PBEsol run on alpha-quartz SiO2 (space group P3121), +1.2% biaxial strain in the (0001) plane finished: energy relative to the unstrained structure = 0.451 meV per atom, average in-plane normal stress (+ tensile, − compressive) = 0.855 GPa
r2SCAN run on L12 MnNi3 (space group Pm-3m), +1% biaxial strain in the (111) plane (remark: doubtful: it includes the strain energy of another functional's geometry) finished: energy relative to the unstrained structure = -4.431 meV per atom
PBE run on tetragonal zirconium dioxide, [110]–[001] shear strain: +2.25% finished: energy relative to the unstrained structure = 0.252 meV per atom, shearing stress (τ) = 0.312 GPa
PET-OMat-S (machine-learned potential) run on GeSc2TeS3 (space group No. 44), (001)-plane biaxial strain: +3.6%, cell clamped out of plane finished: energy relative to the unstrained structure = 23.42 meV per atom, average in-plane normal stress (+ tensile, − compressive) = 4.107 GPa
PET-OMat-S (machine-learned potential) run on scandium tantalum hydride ScTaH2 (space group No. 47), -1.5% equibiaxial strain in (001) finished: energy relative to the unstrained structure = 2.926 meV per atom, average in-plane normal stress (+ tensile, − compressive) = -2.840 GPa
PBE+D3(BJ) run on InSn (space group P63/mmc), +1% biaxial strain in the (11-20) plane, other dimensions held finished: energy relative to the unstrained structure = 1.713 meV per atom, average in-plane normal stress (+ tensile, − compressive) = 0.893 GPa
PBE run on cadmium mercury telluride CdHgTe2 (space group No. 156), uniaxial [1-100] strain of +2.4%, laterally clamped finished: energy relative to the unstrained structure = 3.029 meV per atom, axial stress under uniaxial loading (tensile positive) = 1.203 GPa
MACE-MPA-0 (machine-learned potential) run on LaLuO3 (lanthanum lutetium oxide) (space group No. 12), uniaxial strain ε = +1.5% along [010] finished: energy relative to the unstrained structure = 0.979 meV per atom, axial stress under uniaxial loading (tensile positive) = 1.431 GPa